Simulation summary

- the gas-phase reaction SiHCl3 + NH3 → SiCl3(NH2) + H2: ωB97M-V//PBE0-D3(BJ) (remark: not checked against measurements; the barrier from the reactants' complex may be much higher) enthalpy of activation, ΔH‡, at T = 298 K for a single step, with separated reactants as the zero of enthalpy 154.3 kJ mol⁻¹, single-step Gibbs energy of the transition state relative to separated reactants at 298 K and 1 bar 197 kJ mol⁻¹, single-step Gibbs energy of the transition state relative to separated reactants at 500 K and 1 bar 227 kJ mol⁻¹, single-step Gibbs energy of the transition state relative to separated reactants at 700 K and 1 bar 256 kJ mol⁻¹
- amorphous In2O3 (a-In2O3), In atom (bonded to 5 O; 3.97 Å from the defect) at an O vacancy (charge 0; the missing O was bonded to 3 In; nearest metals In at 1.7 Å, In at 2.1 Å, In at 2.3 Å, In at 3.3 Å and In at 4.0 Å): LAK on r2SCAN geometries (remark: such values missed their lab check, which had only other elements; a learned potential made the glass; the structure isn't a minimum in HSE06; it may ionize in a larger cell) ¹¹⁵In NMR quadrupolar coupling parameter C_Q -100 MHz
- P at the Σ5 (210)[001] symmetric tilt grain boundary in fcc Cu, substituting for Cu, 1.17 solute atoms per nm²: r2SCAN + Landauer transport (remark: this method missed its lab check on pure metals' clean boundaries; may not be converged) excess specific resistance relative to the clean boundary 0.128 fΩ m², specific resistance 0.270 fΩ m², mean electron reflection probability 23.8 %, area-normalized Landauer conductance 0.8825 ×10¹⁵ S/m²
- single O2 molecule on freestanding graphene with a pore formed by removing one six-carbon ring and substituting N for the 6 edge atoms: HSE06-D3(BJ) on r2SCAN+rVV10 geometries (remark: r2SCAN+rVV10 missed its lab check on the few such cases measured; partly strain, at r2SCAN+rVV10's lattice constant) transition-state energy E_TS for crossing the membrane, relative to the free gas 0.158 eV, permeation barrier from the physisorbed state 0.277 eV
- the aqueous conversion of [Mn(NH3)(OH)(H2O)4]⁺ (octahedral, sextet) to [Mn(NH3)(OH)(H2O)2]⁺ (tetrahedral, sextet), balanced by liquid water: ωB97M-V/SMD//B3LYP-D4 with no outer waters (remark: not checked against measurements) standard Gibbs free energy change at 25 °C 12.0 kJ mol⁻¹
- gas-phase reaction In(NiPr2)3 → In(NiPr2)2 + NiPr2: r2SCAN-D4//PBE0-D3(BJ) (remark: not checked against measurements) bond dissociation enthalpy, ΔH_298 178.3 kJ mol⁻¹
- orthorhombic ScSi in Cmcm, no. 63, Sc antisite on the Si site: DFT-r2SCAN relaxation volume in a 96-site supercell 13.0 Å^3, Bader charge of the Sc antisite atom 0.32 e
- Si(001)-(2×1) with all other surface sites capped by H, reaction Cl* + H* → HCl(g) (recombinative desorption; both atoms leave one Si atom) with both atoms from the first of two neighbouring top atoms that aren't dimerised (SiH-Cl and GeH-H), lateral cell area of 2.36 nm²: transition-state theory on rev-vdW-DF2//r2SCAN+rVV10 (remark: r2SCAN+rVV10 missed its lab check on barriers) log10 of the rate coefficient for crossing the barrier, in s⁻¹, at 400 °C -3.8, log10 of the rate coefficient for crossing the barrier, in s⁻¹, at 600 °C 0.3, log10 of the rate coefficient for crossing the barrier, in s⁻¹, at 800 °C 2.9, log10 of the rate coefficient for crossing the barrier, in s⁻¹, at 1000 °C 4.6
- β-Si3N4 in P63/m, C on N's site next to C on Si's site, charge +2, spin 1/2, on the N site with 3 Si at a mean 1.73 Å, about Cs symmetry, nucleus: Si with 4 N at 1.71 to 1.80 Å, 4.1 Å from the atom with the most spin, mean of 2 alike: DD-PBE0 on HSE06 geometries (remark: the isotropic part lacks core polarization) ²⁹Si a_iso -10.4 MHz, anisotropic ²⁹Si hyperfine constant b (A∥ = a + 2b) -1.29 MHz
- thermal ALD of Mo on Mo(110) using MoOCl4 and HCHO, doses: 10 Pa for 2 s then 100 Pa for 10 s, with 5 s purges: a mean-field microkinetic model on rev-vdW-DF2 (worse than guessing on published processes) (remark: this model missed its lab check; saturation is unsure, as dense layers rebuild the surface; no growth of Mo, with solid MoO2 favoured; that may be false, as this functional puts deposition too far uphill) net Mo loading per cycle at T = 200 °C 0.00 atoms/nm², net Mo loading per cycle at T = 300 °C 0.00 atoms/nm², net Mo loading per cycle at T = 400 °C 0.00 atoms/nm²
- a-InGaZnO (In:Ga:Zn = 1:1:4), Zn atom (bonded to 3 O; to 4 O without the defect; 2.56 Å from the defect) at an O vacancy holding one H (charge +1; as H on metal; the missing O was bonded to 1 Ga and 3 Zn; nearest metals Ga at 1.7 Å, Zn at 1.9 Å, Zn at 2.5 Å, Zn at 2.6 Å and Zn at 3.2 Å): LAK on r2SCAN geometries (remark: such values missed their lab check; a learned potential made the glass; includes a lasting rearrangement of the glass) C_Q (e²qQ/h) of ⁶⁷Zn 57.5 MHz
- a-InGaZnO4 (6.9 OH/nm²), band of the Ga-O stretch of OH bonded to Ga (the higher in wavenumber of 2 such; one mode per cell), A_cell = 1.2 nm²: r2SCAN+rVV10 (remark: one small patch, and a learned potential made the glass) mean length of the bonds involved in the stretch 1.789 Å, bond-projected interatomic force constant in Cartesian coordinates 19.8 eV/Å²
- elementary step SiFCH3* → SiCH3* + F* on the Ru/Si-terminated (110) surface of RuSi in the CsCl structure type: harmonic transition-state theory on r2SCAN+rVV10//rev-vdW-DF2 (remark: the same calculation in rev-vdW-DF2 missed its lab check on barriers; no saddle, and the path may rise further) log10 of the rate constant of the forward reaction in s⁻¹ at 200 °C 5.1, log10 of the rate constant of the forward reaction in s⁻¹ at 300 °C 6.5, log10 of the rate constant of the forward reaction in s⁻¹ at 400 °C 7.4, log10 of the backward rate constant in site⁻¹ s⁻¹ at 300 °C and unit coverages 12.2
- NH2/Ru(10-11) adsorption system: RPBE//rev-vdW-DF2 (remark: the same calculation in rev-vdW-DF2 missed its lab check) energy of formation from NH3(g) and H2(g) -0.47 eV
- coincidence interface of Cu(111) with Ti(0001), CSL-type match of 4:3 surface cells, in-plane rotation 30°, Ti strain -0.6% and -0.6%: RPBE (remark: the same calculation in r2SCAN missed its lab check; an idealized interface) adhesion work 2.74 J m-2
- an adlayer of SiH on Si-terminated Mo3Si(110), 1.35 nm² cell: optB88-vdW//rev-vdW-DF2 (remark: not checked against measurements; at best metastable in rev-vdW-DF2) ΔE_f per adsorbate at 14.8 nm^-2 vs. SiH4(g) and H2(g), mean 0.00 eV
- isolated neutral N–Kr diatomic system, ΔE = E_pair − ΣE_atom, lowest electronic state identified: scalar-relativistic LDA (remark: not checked against measurements) V(r = 0.4 Å) 1022.3 eV, V(r = 0.45 Å) 738.3 eV, V(r = 0.5 Å) 546.7 eV, V(r = 0.6 Å) 320.3 eV, V(r = 0.7 Å) 196.7 eV, V(r = 0.8 Å) 120.0 eV
- Al-doped, O-deficient tetragonal Hf0.5Zr0.5O2 (P42/nmc) with Al on 6.25% of cation sites and compensating vacancies on 1.56% of O sites, polar-phase (111) in-plane lattice, ε_∥ = -1%, this phase in its lowest-energy epitaxial orientation, single quasirandom Hf15Zr15Al2O63 supercell: DFT (LDA) (remark: the same calculation in r2SCAN+rVV10 missed its lab check; the tetragonal cell is distorted, and is tetragonal only on average) direction-averaged clamped-strain static permittivity 38.8, static ε^S_33 in the film frame, fourfold axis at ~55° to the film normal 38.7, minimum principal value of the static relative permittivity tensor at fixed strain 21.1, intermediate principal static dielectric constant at constant strain 46.5, largest principal static ε_r at constant strain 48.7
- gas-phase reaction BCl2(NMe2) → BCl(NMe2) + Cl: a collision-limit estimate on ωB97M-V//PBE0-D3(BJ) (remark: not checked against measurements) upper bound on log10(k∞/s⁻¹) at 200 °C -38.8, upper bound on log10(k∞/s⁻¹) at 300 °C -29.0, upper bound on log10(k∞/s⁻¹) at 400 °C -22.1
- a-InGaZnO (In:Ga:Zn = 4:2:3), O atom (bonded to 1 In, 1 Ga and 2 Zn; 3.99 Å from the defect) at an O vacancy holding one H (charge -1; as H on metal; the missing O was bonded to 3 In and 1 Zn; nearest metals In at 2.2 Å, In at 2.2 Å, Zn at 2.3 Å, In at 2.3 Å and Ga at 3.2 Å): LAK on r2SCAN geometries (remark: such values missed their lab check; a learned potential made the glass; it may ionize in a larger cell; metals trap two of the electrons, and in HSE06 such forms are almost never as stable as charge +1) ¹⁷O QCC (C_Q) 3.46 MHz
- WCl6* → WCl5* + Cl* on the Si-terminated tetragonal WSi2(112) surface: rev-vdW-DF2 (remark: the barrier may be too low, as DFT didn't follow the whole path) TS W···Cl distance (bond cleavage) 3.24 Å, ν‡ (magnitude of the imaginary frequency, fixed slab) 20 cm-1, total net Bader charge of the adsorbed species in the TS geometry -1.31 e, zero-point energy correction to the forward activation energy -0.01 eV
- amorphous In-Zn oxide (In:Zn = 1:3), O atom (bonded to 3 In and 1 Zn; 3.75 Å from the defect) at an O vacancy (charge 0; the missing O was bonded to 1 In and 3 Zn; nearest metals Zn at 1.7 Å, In at 1.9 Å, Zn at 2.1 Å, Zn at 2.4 Å and Zn at 3.2 Å): HSE06 on r2SCAN geometries (remark: such values missed their lab check; a learned potential made the glass; it may ionize in a larger cell; the sign means little, as η is near 1) ¹⁷O QCC (C_Q) -2.05 MHz
- sinoite (Si2N2O), N antisite on the O site, charge 0, spin 1/2, about Cs symmetry, nucleus: Si with 1 O at 1.62 Å and 3 N at 1.72 to 1.73 Å, 3.87 Å from the atom with the most spin, mean of 2 alike: DD-PBE0 on HSE06 geometries spin-up minus spin-down electron count in the atom's Voronoi cell 0.000 electrons
- Cu(111) (bare) versus the hydroxylated monoclinic ZrO2(-111) surface (4.5 bridging OH groups per nm²), initial uptake of (cyclopentadienyl)trimethoxohafnium with no inhibitor, under 10 Pa of precursor: transition-state theory on optB88-vdW//r2SCAN+rVV10 (no better than guessing on published processes) (remark: r2SCAN+rVV10 missed its lab check on sticking probabilities; first steps on ideal surfaces, not a film's selectivity; the limits are for a further step that takes 1 s or no time; this approach missed its lab check on selectivity; uptake on ZrO2 may be too high) lower limit of the common logarithm of the Cu(111)-to-ZrO2 uptake-rate ratio at 150 °C -6.0, lower limit of the common logarithm of the Cu(111)-to-ZrO2 uptake-rate ratio at 250 °C -8.6, lower limit of the common logarithm of the Cu(111)-to-ZrO2 uptake-rate ratio at 350 °C -10.5, upper limit of log10 of the uptake rate on Cu(111) over that on ZrO2 at 150 °C -4.4, upper limit of log10 of the uptake rate on Cu(111) over that on ZrO2 at 250 °C -5.1, upper limit of log10 of the uptake rate on Cu(111) over that on ZrO2 at 350 °C -5.5